Simulation summary

At the rev-vdW-DF2 level, HCOOH on Rh(111) with 1.9 preadsorbed MeCp ligands per nm² (A = 1.57 nm²) shows a shortest bond from adsorbate O to surface Rh of 2.21 Å, a longest O-C bond length within the adsorbate of 1.31 Å, a C-H bond length within the adsorbate of 1.10 Å and a O-H bond length within the adsorbate of 1.05 Å.